DFT results

an AlSiO3(0001) slab [No. 162] was studied in r²SCAN+rVV10, where its surface energy equals 2.09 J/m2. Within r²SCAN, Al12Fe7 [No. 2] is found to have a formation energy of -0.23 eV/atom. Within Boltzmann equation in r²SCAN+U, with Ni's mass set to 24.3, NiMg3O4 [No. 221] (temperature: 600, mass of: Ni, mass: 24.3) (remark: without scattering by spins) is found to have a lattice thermal conductivity along b at 600 K by the Boltzmann equation in r2SCAN+U, with one element's mass changed of 26.12 W/(m K) and a lattice thermal conductivity along c at 600 K by the Boltzmann equation in r2SCAN+U, with one element's mass changed of 26.12 W/(m K). AgTmTe2 [No. 164] was studied in Boltzmann equation in r²SCAN, where its mean width of the phonons, as a share of their frequency, at 300 K by the Boltzmann equation in r2SCAN equals 12.26 %.